Simulation summary

Within r²SCAN, a LaNaO₆Tc₂(1 1 1) slab in Pmc2₁ is found to have an E_surf of 1.45 J/m². a CoNi₂Si₃V₃(2 0 -1) slab in P2₁/c was studied in r²SCAN, where its E_surf equals 2.46 J/m².